Simulation summary

formula  symmetry  case  theory  remark  result
SrCuAs  P-6m2  (11-20) surface, 6.2 Å film  HSE06  doubtful: this k-mesh is coarse for a metal  ionization potential (IP) 3.70 eV
BaCF  #12  As$_\text{C}$, 1 of 8 replaced  PBEsol  -  M$_{tot}$ per cell 1 μ_B; largest atomic spin magnetic moment 0.221 μ_B
La$_3$LuO$_6$  #8  -  PBEsol  doubtful  hole conductivity effective mass (directional harmonic mean) 2.666 mₑ
Rb$_4$HfTe$_4$  #121  -  PBEsol  -  formation energy per atom -0.98 eV/atom
In5GaSe3S3  Cm  sheet, 1 layer  rev-vdW-DF2  -  hole conductivity effective mass (directional harmonic mean) 2.819 mₑ
(100)-oriented Rh$_5$Pt$_2$ surface  #139  5.4 Å thin film  PBEsol  doubtful: the cells may differ in a second way, such as a distortion that only some of them made, so their differences needn't come from the stated change  E$_{vac}$ − E$_F$ 5.21 eV
(111)-oriented Ca$_8$Rh surface  #225  19.1 Å thin film  r2SCAN+SOC  -  surface energy 0.42 J m⁻²
PbSnSe2  R-3m  -  PBEsol  -  mean atomic volume 27.3 A^3/atom
TaNbAu  #129  -  PET-MAD-S 1.6 (machine-learned potential)  -  mean atomic volume 17.8 A^3/atom
RhCoZnGa  #216  neutral V$_\text{Ga}$, 32-atom supercell, referenced to the pure elements  r2SCAN+rVV10  doubtful  formation energy E$_f$ 3.62 eV
Zr2AgAl  P4/mmm  -  HISS  -  DOS near E$_F$ (about ±0.4 eV) 0.639 states/eV per atom
AlB2-type YB$_2$  -  Pt$_\text{Y}$, 1 of 18 replaced  TM  -  DOS near E$_F$ (about ±0.4 eV) 0.312 states/eV per atom
NaLiMnI2Br2  C2  -  r2SCAN+rVV10  doubtful  m$_e$* 4.61 mₑ
InAlS3  Cmc21  -  MACE-MPA-0+D3(BJ) (machine-learned potential)  -  Hill shear modulus 19.00 GPa; Young's modulus (Voigt–Reuss–Hill average) 50.69 GPa; VRH Poisson's ratio 0.334
W$_4$B$_3$  #12  -  r2SCAN+SOC  -  formation energy per atom -0.21 eV/atom
CaLaPdCu  F-43m  neutral Cu-on-Pd antisite, 32-atom cell  r2SCAN+SOC  -  DOS near E$_F$ (about ±0.4 eV) 0.618 states/eV per atom
ordered Zn$_{0.4}$Cd$_{0.6}$Se$_{0.1}$S$_{0.1}$Te$_{0.8}$  #1  -  r2SCAN  -  hole conductivity effective mass (directional harmonic mean) 0.239 mₑ
FeB4  Pnnm  -  r2SCAN+rVV10  -  DOS near E$_F$ (about ±0.4 eV) 0.323 states/eV per atom
MnGaSi  I4/mmm  neutral O interstitial, 30-atom cell  r2SCAN  -  DOS near E$_F$ (about ±0.4 eV) 0.498 states/eV per atom
ordered Hf$_{0.8}$Zr$_{0.2}$S$_2$  #12  two-dimensional crystal, 2 ML  HSE06+D3  -  theoretical direct band gap 2.027 eV
Ni$_3$AgIn$_2$  #187  -  r2SCAN  -  a-axis lattice constant 5.141 angstrom; c lattice constant 4.347 angstrom
RuIrO$_4$  #65  neutral V$_\text{Ir}$, calculated in a cell of 24 atoms  HISS  -  DOS near E$_F$ (about ±0.4 eV) 0.196 states/eV per atom
Ti$_3$GeO$_8$  #65  neutral V$_\text{Ti}$ (site 2 of 2), calculated in a cell of 24 atoms  AM05  doubtful: the moment doesn't fit the electron count, so bands are partly filled on this k-mesh  M$_{tot}$ per cell 3.512 μ_B; largest atomic spin magnetic moment 0.692 μ_B
InCrBF$_6$  #1  O$_\text{F}$ (site 4 of 6), 16.7% O-doped  DD-RSH-CAM  -  theoretical maximum bandgap in the neighbourhood of the Fermi energy 3.971 eV; theoretical E$_{LUMO}$ − E$_{HOMO}$ 3.971 eV; M$_{tot}$ per cell 3 μ_B; largest atomic spin magnetic moment 3.278 μ_B
(010)-oriented Au$_4$Sn$_2$Bi$_3$ surface  #12  8.4 Å thin film  r2SCAN  -  surface energy 0.49 J m⁻²
Rb2Hg2SnI4  I4/mmm  (101) surface, 12.5 Å film  HSE06  -  ionization potential (IP) 4.80 eV
Hf2ZrNbS8  Pm  sheet, 1 layer  r2SCAN+D3(BJ)  -  E$_{vac}$ − E$_F$ 5.50 eV
KCuF3  Pm-3m  -  r2SCAN  -  a-axis lattice constant 3.999 angstrom
TaVSi2AsP  P4mm  -  HSE06  -  theoretical electronic band gap 0.00 eV
Au$_3$Ag$_7$Zn  #143  neutral Au$_\text{i}$, 33-atom supercell, referenced to the pure elements  PBEsol  -  formation energy E$_f$ -0.76 eV
Ba$_2$Au$_2$SnAs  #187  -  MACE-MPA-0 (machine-learned potential)  -  min. optical phonon freq. at Γ (imag. as negative) 41.61 1/cm
ScTe  P63/mmc  (11-20) surface, 4.1 Å film  PBEsol  -  DOS near E$_F$ (about ±0.4 eV) 0.887 states/eV per atom